Calculated properties

[r2SCAN+rVV10] La4As2TeS (Imma): width of hyperbolic range = 0.00 eV, mean interband ε2 from 800 to 2500 nm = 2.4
[r2SCAN+rVV10] P1 Pt2 Te2 (P6₃/mmc): electrons per atom (filled shells, P 3p) = 3.5, band centre from the Fermi level (filled shells, P 3p) = -4.46 eV, electrons per atom (filled shells, Pt 5d) = 8.8, band centre from the Fermi level (filled shells, Pt 5d) = -4.25 eV, electrons per atom (filled shells, Te 5s) = 1.9, band centre from the Fermi level (filled shells, Te 5s) = -12.13 eV
[r2SCAN+rVV10] Cs2SnBr5F (I4mm): electron mass (in the ab plane) = 0.42 m_e, electron mass (along c) = 0.51 m_e
[r²SCAN] Cr1 Si2 W1 (P4mm): states at Fermi level with spin-orbit coupling = 0.27 per eV per atom, cohesive energy with spin-orbit coupling = 5.25 eV/atom